First-principles data

Bi₄SnTe₇ (space group No. 164), (0001) face, Te termination above Bi, Te and Sn, from the bulk band edges by r²SCAN+rVV10 => ionization energy 5.07 eV
Na₄CoO₄ (space group No. 2), (101) face, Na termination above NaO, from the bulk band edges by HSE => ionization energy 4.89 eV
MgAlON (space group No. 29), (110) face, AlN termination above AlN, from the bulk band edges by HSE => ionization energy 6.47 eV
Ca₂Zr₇O₁₆ (space group No. 148), (0001) face, 3 O termination above 3 Zr, from the bulk band edges by r²SCAN => ionization energy 6.57 eV
Ba₂V₂Te₂O₁₁ (space group No. 11), (100) face, 2 O termination above 2 Ba, from the bulk band edges by r²SCAN => ionization energy 5.86 eV
ScInW₂O₈ (space group No. 164), (011̄2) face, O termination above O, from the bulk band edges by r²SCAN+U => ionization energy 7.09 eV
Na₂Ni(SeO₄)₂·2H₂O (space group No. 2), (012̄) face, H termination above H, 2 O and Na, from the bulk band edges by HSE => ionization energy 8.01 eV
PtSnTe (space group No. 198), (210) face, Sn termination above Pt, from the bulk band edges by r²SCAN => ionization energy 4.67 eV
KNaGdNbO5 (space group P4/nmm), (001) surface, ending in half a plane of K over O, from the bulk band edges by HSE => ionization energy 4.69 eV
Cd₂Ge₂AsP₃ (space group No. 5), (100) face, a half layer of AsP termination above CdGe, from the bulk band edges by r²SCAN => ionization energy 5.32 eV
ScAlCO (space group No. 186), (112̄0) face, ScAlCO termination above ScAlCO, from the bulk band edges by HSE => ionization energy 4.56 eV
Zn3WN4 (space group Pmn21), (010) surface, ending in Zn2N2 over ZnWN, from the bulk band edges by r²SCAN => ionization energy 5.71 eV
CaY2Te2Se2 (space group P2/m), (10-1) surface, ending in half a plane of YSe2 over Te, from the bulk band edges by HSE => ionization energy 6.11 eV
Ba₃Al₂Se₆ (space group No. 15), (010) face, Ba termination above 2 Se, from the bulk band edges by HSE => ionization energy 4.29 eV
vanadium pentafluoride (space group No. 62), (100) face, 2 F (out of VF₂) termination above a half layer of F, a half layer of F, V, V (out of VF₂), F, 3 F, 3 F, F, VF₂, V and 4 F, from the bulk band edges by HSE => ionization energy 11.62 eV
NaCl-type thulium nitride, (100) face, TmN termination above TmN, from the bulk band edges by r²SCAN (remark: 4f levels left out) => ionization energy 3.53 eV
Ba₂LaFe₃O₉ (space group No. 164), (101̄1) face, a half layer of FeO₂ termination above BaO, from the bulk band edges by HSE => ionization energy 5.26 eV
MnIn₂SnO₆ (space group No. 146), (112̄0) face, O termination above O, O and MnIn₂Sn, from the bulk band edges by HSE => ionization energy 6.84 eV
La₃BiSe₆ (space group No. 36), (010) face, Bi termination above 3 Se and 3 La, from the bulk band edges by r²SCAN+rVV10 => ionization energy 5.88 eV
Mg₃CdSe₄ (space group No. 215), (210) face, a half layer of MgCd termination above 2 Se, from the bulk band edges by HSE => ionization energy 6.81 eV
BiSbS₃ (space group No. 62), (101) face, S termination above S, from the bulk band edges by HSE => ionization energy 6.48 eV
Ca2ZnAsN (space group P21/m), (001) surface, ending in Ca over As, from the bulk band edges by HSE => ionization energy 2.62 eV
BaGe₇P₁₂ (space group No. 148), (022̄1) face, P termination above Ge, from the bulk band edges by r²SCAN => ionization energy 5.18 eV
CsCu₂Sc₃Te₆ (space group No. 12), (201̄) face, a half layer of Cs termination above Te, from the bulk band edges by HSE => ionization energy 3.57 eV
Sr₂InIrO₆ (space group No. 14), (001) face, Sr₂O₂ termination above 2 O, from the bulk band edges by HSE => ionization energy 3.81 eV
Cu₃VTe₃Se (space group No. 160), (101̄1) face, a half layer of Cu termination above 2 Te, from the bulk band edges by HSE => ionization energy 4.45 eV
Cu2Al2SeS3 (space group C2), (110) surface, ending in S over Al, from the bulk band edges by r²SCAN => ionization energy 5.47 eV
Ca₄As₂S (space group No. 122), (100) face, a half layer of Ca termination above As, from the bulk band edges by HSE => ionization energy 3.90 eV
HgBeS₂ (space group No. 122), (110) face, S termination above HgBe, from the bulk band edges by HSE => ionization energy 6.46 eV
Y2HfO5 (space group Cmcm), (100) surface, ending in Y2HfO5 over Y2HfO5, from the bulk band edges by r²SCAN => ionization energy 5.61 eV
Sm₃InS₆ (space group No. 58), (100) face, a half layer of S termination above S, from the bulk band edges by HSE (remark: 4f levels left out) => ionization energy 6.37 eV
vanadium antimonate (space group No. 109), (101) face, a half layer of O termination above Sb, from the bulk band edges by HSE => ionization energy 5.46 eV